First-principles data

[r2SCAN+rVV10] CdGaSnSb3 in #44: ΔHf = -0.1 eV/atom
[r2SCANh] Be8Cd7SnGe16P32 in #82, ISPIN = 1: ΔHf = -0.2 eV/atom